Computed values

Crystal & Space group & System & Method & Remark & Result \\
\hline
TiIrSi & Pnma & at 10 GPa & PBEsol+DMFT & - & largest lasting moment of a d shell in the paramagnet 0.170 μB; largest instantaneous moment of a d shell 1.604 μB; mass enhancement of the quasiparticles 1.130 \\
KFeO3 & R-3 & - & PBEsol+DMFT & - & largest lasting moment of a d shell in the paramagnet 2.834 μB; largest instantaneous moment of a d shell 3.108 μB \\
Mo-Rh compound MoRh8 & I4/mmm & (001) biaxial strain, ε = -1% & PBEsol+DMFT & - & largest lasting moment of a d shell in the paramagnet 0.101 μB; largest instantaneous moment of a d shell 1.777 μB; mass enhancement of the quasiparticles 1.196 \\
Sc3FeO6 (scandium iron oxide) & Cmc21 & - & PBEsol+DMFT & not the ground state & largest lasting moment of a d shell in the paramagnet 4.626 μB; largest instantaneous moment of a d shell 4.662 μB \\
NiZn2O4 & Imma & -2.25% biaxial strain in the (010) plane & PBEsol+DMFT & - & largest lasting moment of a d shell in the paramagnet 0.304 μB; largest instantaneous moment of a d shell 1.234 μB; mass enhancement of the quasiparticles 1.255 \\
Mn3Pd5 & P2/m & - & PBEsol+DMFT & - & largest lasting moment of a d shell in the paramagnet 3.979 μB; largest instantaneous moment of a d shell 4.068 μB \\
Tb-Ru-Au compound TbRu4Au & F-43m & - & PBEsol+DMFT & - & largest lasting moment of a d shell in the paramagnet 0.352 μB; largest instantaneous moment of a d shell 1.610 μB; mass enhancement of the quasiparticles 1.378 \\
Ni-Al compound Ni6Al & R-3 & - & PBEsol+DMFT & - & largest lasting moment of a d shell in the paramagnet 0.237 μB; largest instantaneous moment of a d shell 1.022 μB; mass enhancement of the quasiparticles 2.003 \\
Cu2MoSe4 (copper molybdenum selenide) & Fmm2 & - & PBEsol+DMFT & - & largest lasting moment of a d shell in the paramagnet 0.000 μB; largest instantaneous moment of a d shell 1.754 μB \\
Ta-Pd compound Ta3Pd & Cmmm & at p = 4 GPa & PBEsol+DMFT & - & largest lasting moment of a d shell in the paramagnet 0.019 μB; largest instantaneous moment of a d shell 0.798 μB; mass enhancement of the quasiparticles 1.004 \\
Ti3InO (titanium indium oxide) & Cmcm & at p = 3 GPa & PBEsol+DMFT & - & largest lasting moment of a d shell in the paramagnet 0.241 μB; largest instantaneous moment of a d shell 1.649 μB; mass enhancement of the quasiparticles 1.299 \\
Ti4TaCrGe4 (titanium tantalum chromium germanide) & P3m1 & - & PBEsol+DMFT & - & largest lasting moment of a d shell in the paramagnet 2.082 μB; largest instantaneous moment of a d shell 2.774 μB \\
NiWSe4 (nickel tungsten selenide) & P2/c & uniaxially strained by -1.5% along [100] & PBEsol+DMFT & - & largest lasting moment of a d shell in the paramagnet 0.198 μB; largest instantaneous moment of a d shell 1.082 μB; mass enhancement of the quasiparticles 1.178 \\
Pd3Au3In2 & Pmmm & -1.5% uniaxial strain along [001] & PBEsol+DMFT & - & largest lasting moment of a d shell in the paramagnet 0.016 μB; largest instantaneous moment of a d shell 0.667 μB; mass enhancement of the quasiparticles 1.016 \\
SrPdBr6 (strontium palladium bromide) & R-3 & - & PBEsol+DMFT & - & largest lasting moment of a d shell in the paramagnet 0.022 μB; largest instantaneous moment of a d shell 1.012 μB \\
Mn-Ag compound Mn2Ag3 & I4/mmm & - & PBEsol+DMFT & not the ground state & largest lasting moment of a d shell in the paramagnet 3.885 μB; largest instantaneous moment of a d shell 3.953 μB \\
V-Co compound VCo3 & I4/mmm & - & PBEsol+DMFT & - & largest lasting moment of a d shell in the paramagnet 0.488 μB; largest instantaneous moment of a d shell 1.873 μB; mass enhancement of the quasiparticles 1.704 \\
C12H12Cl4CuN2 & P-1 & - & PBEsol+DMFT & - & largest lasting moment of a d shell in the paramagnet 0.767 μB; largest instantaneous moment of a d shell 0.888 μB \\
Cr-Ni-Al compound Cr3NiAl4 & P4/mmm & - & PBEsol+DMFT & - & largest lasting moment of a d shell in the paramagnet 2.860 μB; largest instantaneous moment of a d shell 3.252 μB \\
Ti-Ag compound Ti2Ag3 & Cmcm & - & PBEsol+DMFT & - & largest lasting moment of a d shell in the paramagnet 0.735 μB; largest instantaneous moment of a d shell 1.811 μB; mass enhancement of the quasiparticles 1.756 \\
Hf4NbMoN6 (hafnium niobium molybdenum nitride) & Amm2 & - & PBEsol+DMFT & - & largest lasting moment of a d shell in the paramagnet 0.141 μB; largest instantaneous moment of a d shell 1.614 μB; mass enhancement of the quasiparticles 1.077 \\
Ni5Al & Pmmn & - & PBEsol+DMFT & - & largest lasting moment of a d shell in the paramagnet 0.205 μB; largest instantaneous moment of a d shell 1.018 μB; mass enhancement of the quasiparticles 1.830 \\
Heusler TiRu2Al & - & - & PBEsol+DMFT & - & largest lasting moment of a d shell in the paramagnet 0.092 μB; largest instantaneous moment of a d shell 1.515 μB; mass enhancement of the quasiparticles 1.129 \\
ZrNi2Ge (zirconium nickel germanide) & P63/mmc & (0001) biaxial strain, ε = +2.4% & PBEsol+DMFT & - & largest lasting moment of a d shell in the paramagnet 0.065 μB; largest instantaneous moment of a d shell 1.018 μB; mass enhancement of the quasiparticles 1.220 \\
Ti4C3Bi & R-3m & - & PBEsol+DMFT & - & largest lasting moment of a d shell in the paramagnet 0.166 μB; largest instantaneous moment of a d shell 1.562 μB; mass enhancement of the quasiparticles 1.131 \\
Co-Fe-Al compound CoFeAl & I4mm & - & PBEsol+DMFT & - & largest lasting moment of a d shell in the paramagnet 1.552 μB; largest instantaneous moment of a d shell 2.175 μB \\
TiAlO3 (titanium aluminum oxide) & Pnma & (001) biaxial strain, ε = +3% & PBEsol+DMFT & - & largest lasting moment of a d shell in the paramagnet 0.970 μB; largest instantaneous moment of a d shell 1.313 μB \\
C4H12CuN2O4 & P21/c & at 1 GPa & PBEsol+DMFT & - & largest lasting moment of a d shell in the paramagnet 0.803 μB; largest instantaneous moment of a d shell 0.909 μB \\
Rb2CuCrI6 & P-3m1 & - & PBEsol+DMFT & - & largest lasting moment of a d shell in the paramagnet 3.371 μB; largest instantaneous moment of a d shell 3.546 μB \\
CoSi2 (cobalt silicide) & P6/mmm & - & PBEsol+DMFT & - & largest lasting moment of a d shell in the paramagnet 0.288 μB; largest instantaneous moment of a d shell 1.437 μB; mass enhancement of the quasiparticles 1.382 \\
HfMo6P4 & P-6m2 & - & PBEsol+DMFT & - & largest lasting moment of a d shell in the paramagnet 0.143 μB; largest instantaneous moment of a d shell 1.762 μB; mass enhancement of the quasiparticles 1.112 \\
Nb-Zn-Ga compound NbZnGa & P63/mmc & - & PBEsol+DMFT & - & largest lasting moment of a d shell in the paramagnet 0.261 μB; largest instantaneous moment of a d shell 1.801 μB; mass enhancement of the quasiparticles 1.215 \\